DFT results

compound & symmetry & method & volumetric mass density [g/cm^3] & energy relative to competing phases [meV/atom] & cohesive energy of the solid [eV/atom] & density of states at the Fermi level [per eV per atom] \\
\hline
intermetallic Pd15CuBeBi7 & P1, No. 1 & r2SCAN & 11.93 & 76 & 3.76 & 0.38 \\